Compound; Symmetry; System; Theory; Remark; Result
the gas-phase reaction PH3 + H2O → PH2(OH) + H2; -; -; PBE0-D3(BJ); "not checked against measurements; the barrier from the reactants' complex may be much higher"; "activation enthalpy at 298 K (one step, from separated reactants) 260.3 kJ/mol; activation entropy at 298 K and 1 bar (one step, from separated reactants) -134 J/(mol K)"
Pt(111) (clean surface); -; "MoO2Cl2 adsorbed on a full inhibitor layer of aniline (bound by aniline → aniline*; 1.8 per nm²), 1.67 nm² surface unit cell, gas-phase pressure of 10 Pa"; transition-state theory on optB88-vdW//r2SCAN+rVV10; "not checked against measurements; with estimated vibrations"; log10 of the equilibrium fractional coverage by the intact molecule, ignoring reactions (400 °C) -4.3
cassiterite (tin dioxide); -; vacancy-vacancy pair (V_O–V_Sn), charge -1, spin 1/2, about C1 symmetry, nucleus: Sn with 6 O at 1.93 to 2.13 Å, 2.09 Å from the atom with the most spin; PBEsol on HSE06 geometries; the isotropic part lacks core polarization; "isotropic ¹¹⁹Sn hyperfine coupling a 219 MHz; axial ¹¹⁹Sn hyperfine coupling b (A∥ = a + 2b) 4.87 MHz"
perovskite SrZrO3 with 2 Sr replaced by Ba in a supercell of 8 formula units; -; single SQS, relaxed to zero stress; PBEsol; not checked against measurements; energy relative to 0.75 perovskite SrZrO3 + 0.25 perovskite BaZrO3 38.6 meV per formula unit
zinc-blende gallium antimonide; -; magnesium dopant on a gallium site (Mg_Ga), q = -1; HSE06; -; "distance from Mg to Sb (the 4 nearest Sb) 2.72 Å; stretching force constant between Mg and Sb (the 4 nearest Sb) 4.7 eV/Å²"
wurtzite gallium nitride; -; hydrogen-hydrogen pair (H_i–H_i), most favourable atomic arrangement for each defect charge; r2SCAN; not checked against measurements; "lowest principal value of the elastic dipole (positive if it expands the crystal) (charge 0) 5.2 eV; middle principal value of the elastic dipole (positive if it expands the crystal) (charge 0) 6.7 eV; highest principal value of the elastic dipole (positive if it expands the crystal) (charge 0) 6.7 eV"
Cu(111) (clean surface); -; "reaction Ta(NMe2)5 → Ta(NMe2)4* + NMe2* (Ta(NMe2)5 = pentakis(dimethylamido)tantalum) at a full inhibitor layer of acetylacetone (enol) (bound by Hacac → C5H7O2* + ½ H2; 2.7 per nm²), 1.48 nm² surface unit cell, gas-phase pressure of 10 Pa"; transition-state theory on r2SCAN+rVV10; "not checked against measurements; an unconfirmed saddle; the inhibitors move aside, over an unknown barrier; with estimated vibrations"; "log10 of the prefactor of the reaction from the adsorbed state in s⁻¹ (250 °C) 14.1; log10 of the rate constant of the reaction from the adsorbed state in s⁻¹ (250 °C) -7.6"
Mo2N(001) slab (β phase, Mo/N termination) with CH3C(CH3)CH3 adsorbed; -; -; RPBE//rev-vdW-DF2; the same calculation in rev-vdW-DF2 missed its lab check; formation energy (against CH4(g) and H2(g)) 3.39 eV
3C-SiC; F-43m; interstitial Cl; HSE06; -; "distance from the Cl atom to its nearest neighbour, C (charge +1) 1.66 Å; distance from the Cl atom to its nearest neighbour, C (charge 0) 1.67 Å"
diamond cubic silicon; -; zinc-copper pair (Zn_Si–Cu_i), charge 0, spin 1/2, about Cs symmetry, nucleus: Cu with 1 Zn at 2.32 Å and 7 Si at 2.52 to 2.89 Å, part of the defect, 2.53 Å from the atom with the most spin; DD-PBE0 on HSE06 geometries; "transition-metal guests' couplings missed their lab check; the orbital term is left out, and may be large"; axial ⁶³Cu hyperfine coupling b (A∥ = a + 2b) -21.2 MHz
HfCl4 adsorbate on a fluorinated anatase TiO2(101) slab with 5.2 nm⁻² terminal F and 5.2 nm⁻² bridging F; -; non-dissociative adsorption, θ = 0.86 nm⁻²; r2SCAN+rVV10; -; "shortest bond from adsorbate Hf to surface F 2.37 Å; largest change in Hf-Cl bond length on adsorption 0.030 Å"
gaseous SnOF⁺; -; singlet, cation of: fluorooxotin; ωB97M-V//ωB97X-D3(BJ); a ground state's spin is unsure; electronic energy of the triplet relative to the singlet 0.06 eV
amorphous In-Ga-Zn oxide (In:Ga:Zn = 2:2:1); -; "Ga atom (bonded to 4 O; 2.44 Å from the defect) at interstitial H (charge -1; as a hydroxyl; nearest metals Ga at 2.4 Å, Zn at 2.4 Å, Ga at 2.6 Å, In at 2.8 Å and Zn at 2.9 Å)"; r2SCAN; "such values missed their lab check; a learned potential made the glass; it may ionize in a larger cell; metals trap two of the electrons, and in HSE06 such forms are almost never as stable as charge +1"; "quadrupole coupling C_Q of ⁷¹Ga -11.2 MHz; field-gradient asymmetry η 0.56"
HNMe2 adsorbed on α-quartz SiO2(0001) with 9.7 geminal silanols per nm²; -; non-dissociative adsorption, θ = 0.70 nm⁻²; r2SCAN+rVV10; -; "shortest bond from adsorbate N to surface H 1.18 Å; shortest hydrogen bond (N-H···O, from the adsorbate's H to the acceptor) 1.31 Å; largest change in C-N bond length on adsorption 0.019 Å; largest change in N-H bond length on adsorption 0.015 Å; largest change in C-H bond length on adsorption -0.012 Å"
reaction SiH3CH3* → CH3* + SiH3* on Si-terminated IrSi(011) (axes b < a < c) precovered with 3.2 (Cp) per nm²; -; A = 1.57 nm²; optB88-vdW//rev-vdW-DF2; "the same calculation in rev-vdW-DF2 missed its lab check on clean surfaces' barriers; only an estimate, as no saddle converged; the clean surface's cell may differ in width; it binds differently on the clean surface"; energy of the transition state less that on the clean surface, both relative to the gas 0.65 eV
neutral Ge atom interacting with a neutral Cs atom in vacuum; -; pair potential normalized to the Coulomb repulsion of the bare nuclei, lowest electronic state obtained; scalar-relativistic r2SCAN; not checked against measurements; "screening function (1.3 Å apart) 0.00328; screening function (1.4 Å apart) 0.00244; screening function (1.5 Å apart) 0.00181; screening function (1.6 Å apart) 0.00133; screening function (1.8 Å apart) 0.000692; screening function (2 Å apart) 0.000337"